DFT results

Formula; Case; Method; Remark; Result
O interstitial near the Si(001) interface with Si₂N₂O; 0.6 Å into the Si from interface 2, bonded to 2 Si at charge 0, bonded to 2 Si at charge -2; HISS; "one site in one model; one charge is only metastable; its rebonding leaves an atom further out short of a bond; the defect moves or rebonds away from this site; the same calculation in HSE06 missed its lab check"; thermodynamic transition level ε(0/-2) relative to the Si valence band maximum 2.37 eV
interstitial Si near the interface of HfO2/SiO2 on Si(001); 1.3 Å into the amorphous HfO2 from interface 2, the first interface of SiO2 with HfO2, bonded to 1 Hf + 3 O at charge +2, bonded to 3 O + 1 Si at charge 0; HSE06 hybrid DFT; "one site in one model; includes a wider rearrangement of the stack; its depth differs with its charge; this method missed its lab check"; "thermodynamic transition level ε(+2/+1) relative to the Si valence band maximum 1.00 eV; CTL (+2/+1) depth below the Si CBM 0.13 eV; Et − Ev (+2/+1), a-SiO₂ 4.50 eV; (+2/+1) charge transition level below the CBM of amorphous SiO₂ 2.97 eV; Et − Ev (+2/+1), a-HfO₂ 4.19 eV; (+2/+1) charge transition level below the CBM of amorphous HfO₂ 1.36 eV"
O vacancy in the interface region of nitrided SiO₂ on Si(001); 0.9 Å into the Si from interface 1, at a site bonded to 2 Si; HISS; "one site in one model; one charge is only metastable; the same calculation in HSE06 missed its lab check"; "thermodynamic transition level ε(0/-1) relative to the Si valence band maximum 3.30 eV; thermodynamic transition level ε(0/-2) relative to the Si valence band maximum 2.60 eV; thermodynamic transition level ε(-1/-2) relative to the Si valence band maximum 1.90 eV"
Si-site N complexed with H in the vicinity of the Si(001)–Si₃N₄ interface; 9.0 Å into the Si from interface 2; r2SCAN meta-GGA; "one site in one model; one charge is only metastable; the passivant doesn't stay bonded at the defect; the same calculation in HSE06 missed its lab check"; thermodynamic transition level ε(+1/0) relative to the Si valence band maximum -0.55 eV
silicon vacancy close to the Si(001)/Al₂O₃ interface; 4.6 Å into the Si from interface 2, the lower (001) face of Si against Al2O3, at a site bonded to 4 Si; r2SCAN meta-GGA; "one site in one model; one charge is only metastable; the same calculation in HSE06 missed its lab check"; "thermodynamic transition level ε(+2/+1) relative to the Si valence band maximum -0.32 eV; thermodynamic transition level ε(+1/0) relative to the Si valence band maximum -0.08 eV"
interstitial Si near the interface of Si4O5N2 on Si(001); 1.6 Å into the Si from interface 1, bonded to 1 N + 1 O + 1 Si at charge +2, bonded to 2 Si at charge -1; r2SCAN meta-GGA; "one site in one model; a metastable level in HSE06; the defect moves or rebonds away from this site; its depth differs with its charge; the same calculation in HSE06 missed its lab check"; thermodynamic transition level ε(+2/+1) relative to the Si valence band maximum 0.22 eV
H interstitial near the Si(001) interface with HfO₂; 0.6 Å into the amorphous HfO2 from interface 2, the lower (001) face of Si against HfO2, bonded to 1 O at charge +1, bonded to 1 Si at charge -1; HISS; "one site in one model; the same calculation in HSE06 missed its lab check"; thermodynamic transition level ε(+1/-1) relative to the Si valence band maximum 1.00 eV
vacant O site near the interface of the Hf₀.₅Zr₀.₅O₂/SiO₂ stack on the (001) face of Si; 1.1 Å into the amorphous Hf0.5Zr0.5O2 from interface 2, the first interface of SiO2 with Hf0.5Zr0.5O2, at a site bonded to 1 Hf + 2 Zr; HISS; "one site in one model; a metastable level in HSE06; not converged with the cell's size; a lower structure may be missing; the same calculation in HSE06 missed its lab check"; thermodynamic transition level ε(+2/+1) relative to the Si valence band maximum 1.05 eV
interstitial oxygen near the interfaces of a ZrO₂/SiO₂ bilayer dielectric on Si(001); 1.5 Å into the amorphous SiO2 from interface 3, the second interface of SiO2 with ZrO2, bonded to 1 O + 1 Si at charge 0, bonded to 2 Si at charge -2; HISS; "one site in one model; one charge is only metastable; not converged with the cell's size; the same calculation in HSE06 missed its lab check"; "thermodynamic transition level ε(0/-2) relative to the Si valence band maximum -0.61 eV; thermodynamic transition level ε(-1/-2) relative to the Si valence band maximum -1.26 eV"